* ordered Mg0.5Cd0.5S [Cm, #8], (010) surface, 6.1 Å thick film: LDA electron affinity 3.62 eV
* HfZrTi2Se8 [C2/m, #12], atomically thin sheet, number of layers: 2: r2SCAN+D3(BJ) cleavage energy 0.41 J/m2
* HfTiTaPd [P4mm], W substituting for Ti, 1 in 8: rMS-RPBEl density of states within about 0.4 eV of the Fermi level 0.900 states/eV per atom
* MgSc3In2, (110) slab, approximately 8 Å thick, with Tl on the outermost In sites: HSEsol work function 4.07 eV